Computed values

Sn2CGe (R3m), (11-20) face, 3.9 Å slab by LDA → E_surf 0.65 J/m^2
calcium diantimonide (P21/m), (010) face, 10.7 Å slab by PET-OMat-S (machine-learned potential) → E_surf 0.51 J/m^2
ilmenite LN, (0001) face, 4.7 Å slab by optB88-vdW (remark: doubtful: it includes the strain energy of another functional's geometry) → E_surf 0.56 J/m^2
YTeF (P4/nmm), (100) face, 10.1 Å slab by PBE → E_surf 0.55 J/m^2
Ga2Al2SiO8 (C2/m), (001) face, 7.4 Å slab by PBEsol → E_surf 1.58 J/m^2
PdAl2 (Fm-3m), (111) face, 6.9 Å slab by AM05 (remark: doubtful: it includes the strain energy of another functional's geometry) → E_surf 1.32 J/m^2
Ta2Co (I4/mcm), (101) face, 3.8 Å slab by MACE-MPA-0 (machine-learned potential) → E_surf 2.68 J/m^2
hexagonal Pd2Ge (P-62m), (10-10) face, 17.4 Å slab by PET-MAD-S 1.6 (machine-learned potential) → E_surf 1.39 J/m^2
InGaP2 (R-3m), (11-20) face, 5.6 Å slab by SevenNet-0 (machine-learned potential) → E_surf 0.65 J/m^2
TiTaSi4 (F222), (110) face, 4.1 Å slab by r2SCAN+rVV10 (remark: doubtful: it includes the strain energy of another functional's geometry) → E_surf 2.49 J/m^2
Hf2PtNiGe2 (R3m), (11-20) surface, 4.2 Å film by PBEsol → E_surf 2.07 J/m^2
HfPtSi (Pnma), (110) face, 5.0 Å slab by PBE (remark: doubtful: it includes the strain energy of another functional's geometry) → E_surf 2.09 J/m^2
Mg4ZnS5 (C2/m), (100) face, 21.2 Å slab by vdW-DF-cx (remark: doubtful: it includes the strain energy of another functional's geometry) → E_surf 1.52 J/m^2
Ti2SeS (P-6m2), (11-20) surface, 6.6 Å film by PBEsol → E_surf 1.24 J/m^2
TiRu2 (I41/amd), (001) surface, 17.6 Å film by PET-MAD-S 1.6 (machine-learned potential) → E_surf 2.52 J/m^2
indium metal (I-43d), (001) face, 5.6 Å slab by PBEsol → E_surf 0.52 J/m^2 [expt.: In (I4/mmm): mean surface energy 0.63 J/m² (generally measured just below the melting point)]
Si3CGe2 (I-4m2), (100) face, 7.2 Å slab by MACE-MPA-0 (machine-learned potential) → E_surf 0.86 J/m^2
gallium orthotantalate (I41/amd), (110) face, 9.1 Å slab by r2SCAN+D3(BJ)+SOC (remark: doubtful: it includes the strain energy of another functional's geometry) → E_surf 1.26 J/m^2
copper gallium disulfide (Pmn21), (100) face, 3.8 Å slab by PET-MAD-S 1.6 (machine-learned potential) → E_surf 0.36 J/m^2
trisodium bismuthide (Fm-3m), (110) face, 10.8 Å slab by SevenNet-l3i5+D3(BJ) (machine-learned potential) → E_surf 0.40 J/m^2
B2 AlPt (Pm-3m), (110) surface, 6.5 Å film by PBEsol → E_surf 1.21 J/m^2
anatase titania (I41/amd), (110) face, 5.4 Å slab by PBE → E_surf 0.87 J/m^2 [expt.: TiO2 (anatase, I41/amd): mean surface energy 0.74 J/m² (anhydrous surface)]
YSc2InN4 (I-4m2), (100) face, 4.6 Å slab by PBE (remark: doubtful: it includes the strain energy of another functional's geometry) → E_surf 0.88 J/m^2
NiAs-type SnCu (P63/mmc), (10-10) face, 3.6 Å slab by PBEsol → E_surf 0.82 J/m^2